Crystal, Space group, System, Method, Remark, Result
ZrCoNiZn, F222, (110) in-plane biaxial strain of +1.5%, PET-OMat-S (machine-learned potential), doubtful: it relaxed to a cell whose proportions differ from the given one's by over 8%, "energy relative to the unstrained cell 1.829 meV/atom; mean in-plane stress, positive in tension 1.517 GPa"
CdGa4Sb4Se, R3m, +1.6% biaxial strain in the (0001) plane, N12, -, "energy relative to the unstrained cell 4.341 meV/atom; mean in-plane stress, positive in tension 1.637 GPa"
LiLuNiPb, F-43m, +1% biaxial strain in the (001) plane, MACE-MPA-0+D3(BJ) (machine-learned potential), -, "energy relative to the unstrained cell 1.828 meV/atom; mean in-plane stress, positive in tension 1.726 GPa"
rutile magnesium fluoride, -, (001) in-plane biaxial strain of -1%, DFT-PBEsol, -, "energy relative to the unstrained cell 1.670 meV/atom; mean in-plane stress, positive in tension -1.941 GPa"
Mg2Cd4Se2S3Te, Cm, strained +3.6% in shear between [100] and [010], SevenNet-l3i5+D3(BJ) (machine-learned potential), -, energy relative to the unstrained cell 1.710 meV/atom; shear stress 0.561 GPa
V5S4, I4/m, "+2.4% biaxial strain in the (100) plane, other dimensions held", MACE-MPA-0 (machine-learned potential), -, "energy relative to the unstrained cell 12.03 meV/atom; mean in-plane stress, positive in tension 5.271 GPa"
FeSn4, P4/mcc, (001) in-plane biaxial strain of +1%, DFT-PBEsol, doubtful, energy relative to the unstrained cell 1.471 meV/atom
Sc4C2SbAs, P-6m2, (11-20) in-plane biaxial strain of +0.5%, PET-MAD-S 1.6 (machine-learned potential), -, "energy relative to the unstrained cell 0.495 meV/atom; mean in-plane stress, positive in tension 0.888 GPa"
LaY2ScP4, Imma, (001) in-plane biaxial strain of -1.5%, DFT-r2SCAN, -, "energy relative to the unstrained cell 5.899 meV/atom; mean in-plane stress, positive in tension -2.749 GPa"
Nb15Co, Cmmm, -1.6% uniaxial deformation along [010], GFN1-xTB (tight binding), -, "energy relative to the unstrained cell 1.414 meV/atom; uniaxial stress, positive in tension -1.729 GPa"
SrMgAg2In2, P-3m1, (0001) in-plane biaxial strain of +1%, TM, doubtful, energy relative to the unstrained cell 1.725 meV/atom
CBrN, Pmmn, (010) in-plane biaxial strain of +0.8%, r2SCAN+D3(BJ), -, "energy relative to the unstrained cell 0.304 meV/atom; mean in-plane stress, positive in tension 0.267 GPa"
Ni3Cu7, C2/m, "+3% equibiaxial strain in (010), other strain components zero", PET-OMat-S (machine-learned potential), -, "energy relative to the unstrained cell 20.17 meV/atom; mean in-plane stress, positive in tension 8.754 GPa"
HgZn3S2Se2, R3m, (0001) in-plane biaxial strain of +2%, DFT-r2SCAN, -, "energy relative to the unstrained cell 6.405 meV/atom; mean in-plane stress, positive in tension 2.255 GPa"
TiPtGe2, Pmc21, -3% uniaxial deformation along [010], PET-OMat-S (machine-learned potential), doubtful: it relaxed to a cell whose proportions differ from the given one's by over 8%, "energy relative to the unstrained cell 3.447 meV/atom; uniaxial stress, positive in tension -1.855 GPa"
SnGeSe2, R-3m, "+3% uniaxial strain along [11-20], other dimensions held", mBEEF, -, "energy relative to the unstrained cell 5.935 meV/atom; uniaxial stress, positive in tension 2.796 GPa"
tin ditelluride, Pa-3, (111) in-plane biaxial strain of +1.5%, DFT-r2SCAN, -, "energy relative to the unstrained cell 1.056 meV/atom; mean in-plane stress, positive in tension 0.308 GPa"
AlGaTe2, P4/nmm, (001) in-plane biaxial strain of -1%, DFT-HSE06, -, "energy relative to the unstrained cell 1.636 meV/atom; mean in-plane stress, positive in tension -1.315 GPa"
chalcopyrite zinc tin arsenide, I-42d, +1.6% uniaxial deformation along [110], PET-OMAD-S (machine-learned potential), -, "energy relative to the unstrained cell 1.434 meV/atom; uniaxial stress, positive in tension 1.167 GPa"
Fe13Ge3, Pm-3m, "+3% strain along [111], no Poisson relaxation", DFT-HSE06, doubtful, "energy relative to the unstrained cell 5.224 meV/atom; uniaxial stress, positive in tension 4.024 GPa"
CuAlTe2, I-42d, "+1.6% uniaxial strain along [100], other dimensions held", DFT-r2SCAN, -, "energy relative to the unstrained cell 1.634 meV/atom; uniaxial stress, positive in tension 1.353 GPa"
stannite copper zinc germanium selenide, I-42m, +1% uniaxial deformation along [110], DFT-r2SCAN, -, "energy relative to the unstrained cell 0.556 meV/atom; uniaxial stress, positive in tension 0.810 GPa"
V2CrFe, Fm-3m, +1.5% shear strain between [110] and [001], PET-OMAD-S (machine-learned potential), -, energy relative to the unstrained cell 0.616 meV/atom; shear stress 1.133 GPa
CH4N2Se, Pmc21, strained +3.6% in shear between [100] and [001], PET-OMat-S+D3(BJ) (machine-learned potential), -, energy relative to the unstrained cell 0.117 meV/atom; shear stress -0.033 GPa